Simulation summary

Crystal & Space group & System & Method & Remark & Result & experiment \\
\hline
ordered LiCl$_{0.8}$Br$_{0.2}$ & I4/mmm & at 8 GPa & PW91 & - & m$_e$* 0.43 m_0 & - \\
AuLiSb & P4$_2$22 & - & r2SCAN+D3(BJ) & - & E$_f$ -0.24 eV/atom & - \\
GeSi4C5 & R3m & - & GFN1-xTB (tight binding) & - & reciprocal of the direction-averaged inverse hole effective mass 1.028 m_0; modulus of rigidity (Hill average) 129.6 GPa; aggregate Young's modulus Y (VRH) 318.8 GPa; c$_{11}$ 384.2 GPa; c$_{12}$ 119.8 GPa & - \\
PdPtFe$_2$ & Pmm2 & NSP calculation & r²SCAN & doubtful: it includes the strain energy of another functional's geometry & energy difference E − E(FM start) 1417 meV per Fe atom & - \\
gallium(II) sulfide & - & ultrathin sheet, uniaxial strain of -1.5% in the sheet plane, transverse to the shortest primitive vector & HSE06@PBE & - & calculated minimum direct band gap 4.012 eV & - \\
CuBa$_2$La$_2$O$_6$ & I4/mmm & - & MACE-MPA-0 (machine-learned potential) & - & modulus of rigidity (Hill average) 43.17 GPa; aggregate Young's modulus Y (VRH) 112.2 GPa; c$_{11}$ 178.9 GPa; c$_{12}$ 47.50 GPa; c$_{13}$ 61.93 GPa; c$_{33}$ 142.2 GPa & - \\
Rh$_3$Si$_2$Se$_2$ & R-3m & - & r²SCAN & - & E$_f$ -0.21 eV/atom & - \\
SrZn2Sb2 & P-3m1 & at 4 GPa & PBEsol & doubtful & N(E) within ~0.2 eV of E$_F$ 0.047 states/eV per atom & - \\
chromium niobate & Cmmm & using the TiNbO$_4$ cell parameters & LAK & - & largest on-site spin moment 2.841 μB & - \\
alpha-PbO2-type zinc fluoride & - & - & HSE06@PBE & - & calculated minimum direct band gap 6.185 eV & ZnF2 (P42/mnm): band gap 7.0 eV \\
WTa$_3$S$_8$ & Imm2 & under biaxial strain of -2.4% in the (010) plane & LDA & - & cell volume per atom 16.6 A^3/atom & - \\
Ti$_2$CSn MAX phase & - & under biaxial strain of +1.6% in the (0001) plane & r²SCAN & without LO-TO splitting & ω$_{max}$(Γ) 585 cm^-1 & - \\
CoPd2Si6 & P-3m1 & - & PBE & doubtful: it includes the strain energy of another functional's geometry & E$_f$ -0.27 eV/atom & - \\
Mg & Fm-3m & - & PBEsol & doubtful & mean carrier speed at the Fermi energy 11.38 10⁵ m/s; total-energy difference E − E_P63/mmc -2.35 meV atom⁻¹ & - \\
In$_4$Cu & C2/m & at 6 GPa & PBE & - & cell volume per atom 21.6 A^3/atom & - \\
WSnTe$_4$ & P2/m & - & r²SCAN & - & E$_f$ -0.01 eV/atom & - \\